Calculated properties

With LAK on r2SCAN geometries, we obtain for an In atom (bonded to 5 O at 2.08 to 2.39 Å) in amorphous InGaZnO4 (cooled at 3 K/ps) (defect-free, quenched sample 3) (remark: such values missed their lab check, which had only other elements; a learned potential made the glass) a ¹¹⁵In C_Q of 175 MHz.
Calculations on a Si dangling bond (backed by three Si, a model of the Pb1 centre) near the interface of SiO2 on Si(001) under 1.5% biaxial tension (1.1 Å deep in Si, measured from interface 1) with TASK (remark: one site in one model; the same calculation in HSE06 failed its lab check) yield an effective correlation energy U for defect charge q = 0 of 1.12 eV.
With RPBE//r2SCAN+rVV10, we obtain for the reaction O-H* + SiMe3(NMe2) → O-SiMe3* + HNMe2 (first ligand exchange) on a-SiO2 with 4.1 OH/nm² (1.45 nm² supercell) (remark: not checked against measurements; one patch of a glass that a learned potential made) a binding energy before reaction (negative if bound) of -0.21 eV, a reaction energy with both reactants and products at infinite separation of -0.79 eV, a reaction energy at the most stable site found, from separated reactants to separated products of -0.61 eV, a reaction energy excluding product desorption (separated reactants to adsorbed products) of -0.54 eV and an energy of desorption of the gaseous product of -0.25 eV.
With HSE06 + transition-state theory with r2SCAN prefactors, we obtain for hydrogen interstitial (H_i) in a-In-Ga-Zn-O with In:Ga:Zn = 5:1:6 (mean value over samples) (remark: a learned potential made the glass; the activation energy is too high, to judge by measurements) a base-10 logarithm of the defect diffusivity in cm²/s at 100 °C, Fermi energy at the conduction band edge, with trapping at charge -1 of -15.9, a base-10 logarithm of the defect diffusivity in cm²/s at 200 °C, Fermi energy at the conduction band edge, with trapping at charge -1 of -12.8, a base-10 logarithm of the defect diffusivity in cm²/s at 300 °C, Fermi energy at the conduction band edge, with trapping at charge -1 of -10.9 and a base-10 logarithm of the defect diffusivity in cm²/s at 400 °C, Fermi energy at the conduction band edge, with trapping at charge -1 of -9.5.
With RPBE//rev-vdW-DF2, we obtain for oxygen adatom on the aluminum-terminated RuAl(100) surface (remark: the same calculation in rev-vdW-DF2 missed its lab check) a ΔE_form (ref. H2O(g) and H2(g)) of -0.82 eV.
Calculations on MeNCH2 adsorbed on bare Cu(111) (intact molecule, surface coverage 1.14 nm^-2) with r2SCAN+rVV10 yield an E_def(surface) of 0.10 eV, an adsorbate deformation energy of 0.01 eV, a ΔE_int of the deformed adsorbate and slab of -1.07 eV and an adsorption energy contribution from nonlocal vdW correlation of -0.29 eV.
With RPBE, we obtain for Si on the Ru site at the coincidence interface between RuAl(110) and Ta-terminated TaN(0001) in the WC structure (one solute atom per 1.51 nm², with TaN strained 1.6% and -0.5% to fit a 6:10 surface-cell match at 24.7° rotation) (remark: the same calculation in r2SCAN missed its lab check; an idealized interface, with no sites tried inside the TaN; a lower, rearranged form isn't counted; the conductor would break within itself first) a Rice-Wang ΔW_sep per solute, solute retained on the cleaved RuAl surface (< 0 embrittling) of -1.18 eV.
With PBEsol, we obtain for a W-for-Sn substitution next to a Sn monovacancy (W_Sn–V_Sn) in cassiterite (tin dioxide) (lowest-energy structure on the migration pathway) (remark: not checked against measurements) a relaxation volume ΔV_rel of the -2 charge state, Fermi energy at the valence band edge of 3.1 Å^3 and a relaxation volume (charge state -2, electron reservoir at the CBM) of -14.1 Å^3.
With PBEsol (partly with r2SCAN force constants) + T-matrix and Boltzmann transport, we obtain for a P-for-O substitution (P_O) in sapphire (alumina) (charge 0, 1 unpaired e⁻, defect conc. 1E20/cm³) (remark: the same calculation in r2SCAN missed its lab check; leaves out scattering by the defect's spin or reorientation) a lattice thermal conductivity perpendicular to the c axis at 300 K of 27.5 W/(m·K) and a lattice thermal conductivity along the c axis at 300 K of 27.4 W/(m·K).
With HSE06-D3(BJ)//r2SCAN+rVV10, we obtain for the reaction H2(g) + CH3* → H* + CH4(g) (exchange with a surface group; the molecule's H atom bonds to the surface group's C atom, and the rest of the molecule stays on the surface) at a surface Ga atom on otherwise clean (10-10)-oriented GaN surface (H on an adjacent N, 1.32 nm² surface cell) (remark: not checked against measurements) an activation barrier from the adsorbed state of 1.16 eV, an ETS − E(separated reactants) of 0.98 eV, a barrier for the back reaction of the adsorbed products of 0.92 eV and a ΔE‡_overall, largest rise from any state to a subsequent one, desorption step included of 1.16 eV.
Calculations on Pt on Si's site in 4H-SiC in P63mc (4H polytype, hexagonal (h) Si site, charge -1, 3 unpaired electrons, no free-carrier scattering, 1e20 defects/cm³, 300 K, relaxation-time approximation) with HSE06 (partly with r2SCAN force constants) + T-matrix and Boltzmann transport (remark: the same calculation in r2SCAN missed its lab check on dopants that give free carriers; the defect's scattering is probably a little low; leaves out scattering by the defect's spin or reorientation; from a small supercell, whose images affect the defect strongly) yield a phonon frequency f_50 at 50% of the accumulated κph of 6.0 THz and a phonon MFP Λ at κ_cum/κL = 50% of 110 nm.
Calculations on the gas-phase dissociative ionization e⁻ + Sn(nBu)Cl2 → SnCl2 + nBu⁺ (rearranged) + 2 e⁻ with ωB97M-V//ωB97X-D3(BJ) (remark: not checked against measurements) yield a minimum energy thermochemically required for the reaction at 0 K of 7.86 eV.
Calculations on ZnEt2 adsorbed on bare β-Si3N4(0001) (coverage 0.67 per nm², reacted: split into ZnC2H5 (on N and Si) and C2H5 (on Si), 1 Zn-C bond opened) with r2SCAN+rVV10 (remark: not checked against measurements; the surface is metastable, as it has a lower form; other products may be lower) yield a reaction energy for chemisorption from the gas, with reaction at the surface (negative = exothermic) of -4.42 eV.
Calculations on a Zn atom (neighbours O at 1.94, 1.95 and 1.95 Å; nearest metal Zn at 2.74 Å; 2.08 Å from the defect) at an O vacancy (charge +1; the missing O was bonded to 4 Zn; nearest metals Zn at 2.0 Å, Zn at 2.1 Å, Zn at 2.2 Å, Zn at 3.2 Å and Zn at 3.3 Å) in amorphous In-Ga-Zn oxide (In:Ga:Zn = 1:1:4) with r2SCAN (remark: a learned potential made the glass; this form is never the stable one in HSE06) yield a s-projected atomic spin population (PAW sphere) of 0.037 electrons, a p-orbital spin population in the atom's PAW sphere of 0.045 electrons and a l = 2 spin population in the atom's PAW augmentation sphere of 0.009 electrons.
Calculations on the reaction Si-H + NH3 → Si-NH2 + H2 of one molecule with one Si-H bond in SiN:H (amorphous, H content 20 at.%, model Si44N62H26) (at one 1.46 Å bond picked as typical, with the attacked Si bonded to 1 H and 3 N, and the leaving H to 1 Si, in the product) with r2SCAN+rVV10 (remark: the glass is a bond-switching model) yield a d(Si–N) between the attacked atom and the N from the molecule of 1.67 Å.
Calculations on the etch reaction NiCl2(s) + C2H6(g) → NiCl(C2H5)(g) + HCl(g) of bulk NiCl2 crystal in R-3m with ωB97M-V//r2SCAN+rVV10 (remark: only r2SCAN+rVV10 has a lab check's verdict; another spin state is close in energy) yield an overall reaction energy per atom removed of 4.50 eV.